DFT results

| compound | symmetry | functional | result | expt. |
|---|---|---|---|---|
| ScBi₂InO₆ | R3 | DFT-PBEsol | elastic constant C33 130.1 GPa; elastic constant C44 42.81 GPa; Poisson's ratio (Hill average) 0.325; longitudinal speed of sound in a polycrystal 4.489 km/s; transverse speed of sound in a polycrystal 2.284 km/s; elastic Debye temperature 316.9 K | - |
| CuHf₂Bi₃ | P-4m2 | DFT-HSE06 | elastic constant C33 152.4 GPa; elastic constant C44 36.37 GPa; Poisson's ratio (Hill average) 0.299; longitudinal speed of sound in a polycrystal 3.401 km/s; transverse speed of sound in a polycrystal 1.821 km/s; elastic Debye temperature 211.4 K | - |
| Ni₅GaAs | P4/mmm | DFT-PBEsol | elastic constant C33 272.7 GPa; elastic constant C44 112.6 GPa; Poisson's ratio (Hill average) 0.309; longitudinal speed of sound in a polycrystal 5.922 km/s; transverse speed of sound in a polycrystal 3.114 km/s; elastic Debye temperature 455.5 K | - |
| Na₃ClF₂ | P-3m1 | DFT (LDA) | elastic constant C33 69.98 GPa; elastic constant C44 33.75 GPa; Poisson's ratio (Hill average) 0.250; longitudinal speed of sound in a polycrystal 5.492 km/s; transverse speed of sound in a polycrystal 3.173 km/s; elastic Debye temperature 431.6 K | - |
| bismuth oxyselenide (Bi₂O₂Se) | I4/mmm | DFT-PBEsol | elastic constant C33 126.6 GPa; elastic constant C44 18.58 GPa; Poisson's ratio (Hill average) 0.326; longitudinal speed of sound in a polycrystal 3.724 km/s; transverse speed of sound in a polycrystal 1.891 km/s; elastic Debye temperature 239.7 K | Poisson's ratio = 0.36, longitudinal speed of sound = 3541 m/s, transverse speed of sound = 1637 m/s |
| Ba3B2Hf3O12 | P-62m | DFT-PBEsol | elastic constant C33 255.8 GPa; elastic constant C44 23.28 GPa; Poisson's ratio (Hill average) 0.345; longitudinal speed of sound in a polycrystal 5.469 km/s; transverse speed of sound in a polycrystal 2.659 km/s; elastic Debye temperature 368.5 K | - |
| NaSrLaBr₆ | P3 | DFT-PBEsol | elastic constant C33 48.42 GPa; elastic constant C44 21.02 GPa; Poisson's ratio (Hill average) 0.302; longitudinal speed of sound in a polycrystal 3.368 km/s; transverse speed of sound in a polycrystal 1.795 km/s; elastic Debye temperature 196.2 K | - |
| Ta₂Ti₃Mn | R-3m | DFT-PBEsol | elastic constant C33 297.1 GPa; elastic constant C44 63.37 GPa; Poisson's ratio (Hill average) 0.322; longitudinal speed of sound in a polycrystal 5.161 km/s; transverse speed of sound in a polycrystal 2.646 km/s; elastic Debye temperature 353.5 K | - |
| NbW₃Ru₂C₃ | P3m1 | DFT-PBEsol | elastic constant C33 456.9 GPa; elastic constant C44 65.02 GPa; Poisson's ratio (Hill average) 0.376; longitudinal speed of sound in a polycrystal 5.449 km/s; transverse speed of sound in a polycrystal 2.427 km/s; elastic Debye temperature 352.9 K | - |
| Au₃SbSe₄ | I-42m | DFT-PBEsol | elastic constant C33 72.66 GPa; elastic constant C44 17.30 GPa; Poisson's ratio (Hill average) 0.422; longitudinal speed of sound in a polycrystal 3.187 km/s; transverse speed of sound in a polycrystal 1.169 km/s; elastic Debye temperature 132.7 K | - |
| YCuIn | P6₃/mmc | DFT-HSE06 | elastic constant C33 90.82 GPa; elastic constant C44 46.66 GPa; Poisson's ratio (Hill average) 0.246; longitudinal speed of sound in a polycrystal 4.378 km/s; transverse speed of sound in a polycrystal 2.542 km/s; elastic Debye temperature 300.1 K | - |
| BaSrPd₂As₂ | P-3m1 | DFT-PBEsol | elastic constant C33 86.58 GPa; elastic constant C44 27.46 GPa; Drude plasma energy (mean over directions) 4.425 eV; Drude plasma energy (in the basal plane) 5.332 eV; Drude plasma energy (along c) 1.367 eV; resistivity times mean free path, ρλ (mean over directions) 15.38 10⁻¹⁶ Ω m² | - |